DFT results

When Ni incorporated on the Ru sublattice in RuB [P-6m2] (1 in 18) is calculated with DFT (PBEsol), the substitution energy is 1.30 eV.